- ordered PtSe1.5Te0.5 (Pm): r²SCAN density of states within about 0.4 eV of the Fermi level 0.276 states/eV per atom
- In2Sb4Se4Te5, free-standing 2D crystal: optB88-vdW (remark: doubtful) ionization potential 5.24 eV
- SnGe2Si3N8 (R3m), bismuth dopant on a germanium site (BiGe) (4-fold site), 1 of 4 replaced: DD-RSH-CAM computed gap between filled and empty levels 0.440 eV, net spin moment of the cell 1 μB, largest spin moment on one atom 0.338 μB
- SnPtS2Se2 (Cm): PET-MAD-S 1.6+D3(BJ) (machine-learned potential) bulk modulus 42 GPa